PET-MAD-S 1.6 (machine-learned potential) gives a neutral $\mathrm{V_{Ge}}$ center (site 1 of 2) in Si$_{4}$CGe$_{3}$ [P$\bar{4}$m2] (64-atom simulation cell, with respect to the elemental phases) an energy of formation of 2.03 eV.

PBEsol predicts that P substituting for Se (6-fold site) in Nb3Se4 [P63/m] (1 in 24) has a substitution energy of -0.17 eV.

GAM gives a $\mathrm{P_{Ge}}$ center in La$_{6}$SiGe$_{2}$Se$_{3}$ [P$\bar{1}$] (1 out of 6) (remark: doubtful: it includes the strain energy of another functional's geometry) a substitution energy of -1.83 eV.

r²SCAN predicts that the (010) surface of HfAu5 [Cmmm] (18.1 Å film) has a density of states N(E) averaged over approximately E$_{F}$ ± 0.2 eV of 0.440 states/eV per atom.

r²SCAN predicts that a neutral $\mathrm{V_{Zn}}$ center (site 1 of 2) in Ag$_{12}$Zn$_{3}$Al [P4/mmm] (supercell of 32 atoms) has a density of states N(E) averaged over approximately E$_{F}$ ± 0.4 eV of 0.279 states/eV per atom.

mBEEF gives a neutral $\mathrm{V_{Ga}}$ center (site 1 of 2) in In$_{3}$Ga$_{2}$Al$_{3}$N$_{8}$ [Cmm2] (32-atom simulation cell, with respect to the elemental phases) (remark: doubtful: it includes the strain energy of another functional's geometry) an energy of formation of 5.71 eV.

SevenNet-0 (machine-learned potential) predicts that a neutral $\mathrm{v_{Nb}}$ center (site 3 of 3) in Nb$_{3}$VN$_{4}$ [P3m1] (32-atom simulation cell, with respect to the elemental phases) has an energy of formation of 2.09 eV.

N12 predicts that a $\mathrm{Te_{Se}}$ center (next to 1 Ca and 5 La) in CaLa$_{4}$Se$_{5}$ [I4/m] (1 out of 15) (remark: doubtful: it includes the strain energy of another functional's geometry) has a substitution energy of 0.96 eV.

PBEsol predicts that CaPd$_{12}$Sn$_{3}$ [P4/mmm] has a formation energy from the elements of -0.52 eV per atom.

r²SCAN predicts that a neutral $\mathrm{V_{W}}$ center in InWO$_{4}$F [C2/m] (supercell of 42 atoms) has a total spin moment m$_{s}$ of the cell of 6 Bohr magnetons.

HSE06 gives the (010) surface of Sc2FeSi2 [C2/m] (5.9 Å film) a theoretical E$_{g}$ of 0.00 eV.

r²SCAN predicts that a neutral $\mathrm{V_{Ni}}$ center (site 1 of 4) in Fe$_{2}$RhNi$_{9}$ [P4/mmm] (supercell of 48 atoms) has a density of states N(E) averaged over approximately E$_{F}$ ± 0.4 eV of 0.809 states/eV per atom, a spin polarization near E$_{F}$ of -62.66 %, a total spin moment m$_{s}$ of the cell of 54.21 Bohr magnetons and a maximum site-projected spin moment of 3.134 Bohr magnetons.

HSE06 predicts that a $\mathrm{Ti_{Ir}}$ center in A15 Cr$_{3}$Ir (1 out of 8) has a substitution energy of 0.00 eV.

r²SCAN predicts that Na$_{2}$AgPO$_{4}$(100) surface [I$\bar{4}$2m] (slab thickness = 9.6 Å) has an average nearest-neighbor distance of 1.786 angstrom, a slab thickness d between the centres of the outermost atoms of 8.639 angstrom and a shortest nearest-neighbor distance of 1.522 angstrom.

r²SCAN gives a neutral $\mathrm{S_{Al}}$ center in AlSnS$_{2}$ [R$\bar{3}$m] (28-atom simulation cell, with respect to the elemental phases) an energy of formation of 4.74 eV.

HSE06 gives Pd4NiPt4 [I4/mmm] (remark: doubtful) a volume per atom of 14.8 A^3/atom.